DFT results

r2SCAN+rVV10 run on Li2SiS3 (Cmc21) finished: magnetic moment per atom = 0.00 Bohr magnetons per atom
r2SCAN+rVV10 run on zinc hexathiohypodiphosphate (Zn2P2S6) (C2/m) finished: magnetic moment per atom = 0.00 Bohr magnetons per atom
r2SCAN meta-GGA run on YAl3C (Cmcm) finished: magnetic moment per atom = 0.00 Bohr magnetons per atom
r2SCAN meta-GGA run on Cs2Se3S2 (Cmc21) finished: magnetic moment per atom = 0.00 Bohr magnetons per atom
DFT (PBEsol) run on LuNiZnIn4 (P4/mmm) finished: magnetic moment per atom = 0.00 Bohr magnetons per atom
r2SCAN meta-GGA run on LiBe2GaS4 (I-42m) finished: magnetic moment per atom = 0.00 Bohr magnetons per atom
r2SCAN meta-GGA run on Ba2PdHg (Amm2) finished: magnetic moment per atom = 0.00 Bohr magnetons per atom
r2SCAN+rVV10 run on CuGaBr4 (P-42c) finished: magnetic moment per atom = 0.00 Bohr magnetons per atom